DFT results

| Formula | Space group | Case | Method | Remark | Enthalpy relative to the P4/nmm structure [meV/atom] |
|---|---|---|---|---|---|
| Pb₂SSe | Pmm2 | P = 1.5 GPa | LDA | doubtful: it includes the strain energy of another functional's geometry | 3.19 |